Simulation summary

formula	space group	system	experimental value	functional	remark	result
Sn₃N₄	I4̄3d	-	-	PET-OMat-S (machine-learned potential)	-	V/N 15.3 Å^3/atom
HfZrSi2O8	C222	-	-	PBEsol	-	ΔEf -2.99 eV atom⁻¹
W₂MoReS₈	Cm	under biaxial strain of -1% in the (100) plane	-	GFN1-xTB (tight binding)	-	DOS near EF (about ±0.4 eV) 0.248 states/eV per atom
GeO2	P6422	on the lattice of TiO2	unstrained GeO2 (rutile, P42/mnm): band gap = 4.68 eV	LDA	-	theoretical band gap Eg 1.57 eV
PbSnSSe	Pmm2	-	-	PBEsol	without LO-TO splitting	highest-frequency Γ mode without LO–TO splitting 138 cm-1
In₃N₂As	Imm2	+2% biaxial strain in (001), no Poisson relaxation	-	PBE	-	DOS near EF (about ±0.2 eV) 0.086 states/eV per atom
gamma-MgH₂	Pbcn	-	-	PBE	-	relative energy (rutile phase = 0) 0.540 meV per atom
InGaSSe	-	2D sheet	-	PBEsol+D3(BJ)	-	ionization potential 5.83 eV
Ag₅CuSn₂	Pm	-	-	PET-OMat-S (machine-learned potential)	-	lowest optical phonon frequency at Γ (imaginary shown as negative) 50.32 cm-1
Zn₃SSeTe	Cm	uniaxial [010] strain of -0.8%	-	PBE	-	unit-cell edge length a 13.56 Å; lattice parameter b 4.058 Å; c 5.784 Å; density ρ 5.016 g/cc; mean nearest-neighbor separation 2.433 Å; minimum distance from Zn to its nearest neighbors 2.362 Å
SnVGe₂	P4̄m2	in the SnSiGe₂ lattice	-	HSE06	-	maximum spin magnetic moment on a single atom 1.444 Bohr magnetons
Sc2AlN3	I4/mmm	-	-	r2SCAN	-	V/N 10.5 Å^3/atom